strontium gold zinc silicide (Sr2Au2ZnSi5) (space group Amm2) by MACE-MPA-0 (machine-learned potential) (remark: without LO-TO splitting) => highest zone-center phonon 324 cm⁻¹
Ta4AuC2As (space group P-6m2) by PBEsol => formation energy -0.6 eV per atom
ordered Hf0.5Ti0.5O2 (space group Pmn21) by HSE06 => calculated smallest direct gap 3.084 eV
titanium cobalt phosphide (Ti4CoP) (space group I422) by PBEsol => resistivity times mean free path, ρλ (in the basal plane) 13.20 10⁻¹⁶ Ω m², resistivity times mean free path, ρλ (along c) 13.41 10⁻¹⁶ Ω m², Poisson's ratio (Hill average) 0.361, longitudinal speed of sound in a polycrystal 6.383 km/s, transverse speed of sound in a polycrystal 2.974 km/s, elastic Debye temperature 412.1 K
silver tin gallium fluoride (AgSnGaF6) (space group P312) by DD-RSH-CAM => calculated smallest direct gap 6.868 eV
La-Ag-Al compound La2AgAl7 (space group P4mm) by PBEsol => lowest optical phonon at the zone centre (negative if imaginary) 65.45 cm⁻¹, resistivity from phonons at 300 K (in the basal plane) 34.82 μΩ cm, resistivity from phonons at 300 K (along c) 50.78 μΩ cm, electron-phonon coupling constant λ 0.219, electrons' mean free path at 300 K 9.816 nm
LaAuZn2Sn (space group I4mm) by r2SCAN+SOC => formation energy -0.6 eV per atom
Ta-W-Mo compound Ta2WMo2 (space group I4mm) by PBEsol+DMFT => largest lasting moment of a d shell in the paramagnet 0.090 μB, largest instantaneous moment of a d shell 1.720 μB, mass enhancement of the quasiparticles 1.046